First-principles data

Ti-Mn-Al compound Ti5Mn4Al [P4/m] | DFT-r2SCAN | computed VBM–CBM gap: 0.00 eV
AlGe3N5 [P63/mmc] | DFT-r2SCAN | computed VBM–CBM gap: 1.29 eV
YMgIr2Zn2 [Imm2] | DFT-r2SCAN | computed VBM–CBM gap: 0.00 eV
CaV2O6 (calcium vanadium oxide) [Pbcn] | DFT-HSE06 | computed VBM–CBM gap: 3.85 eV
NaZnAsO4 [P63] | DFT-HSE06 | computed VBM–CBM gap: 4.98 eV
NiAs-type MnSe | DFT-HSE06 | computed VBM–CBM gap: 2.20 eV; vs experiment: MnSe (NaCl type, Fm-3m): band gap = 2.5 eV
BaYAgTe3 (barium yttrium silver telluride) [Cmcm] | an optimally tuned hybrid with spin-orbit coupling | computed VBM–CBM gap: 1.45 eV
TaNS [Pmmn] | DFT-r2SCAN | computed VBM–CBM gap: 1.16 eV
FeHfF6 [Immm] | r2SCAN+U | computed VBM–CBM gap: 3.31 eV
Sc3In3N2O2F20 [P1] | DD-RSH-CAM with spin-orbit coupling | computed VBM–CBM gap: 9.54 eV
ScTi3O6 (scandium titanium oxide) [C2/c] | r2SCAN+U | computed VBM–CBM gap: 0.82 eV
CrPoI [F-43m] | r2SCAN+rVV10 | computed VBM–CBM gap: 0.75 eV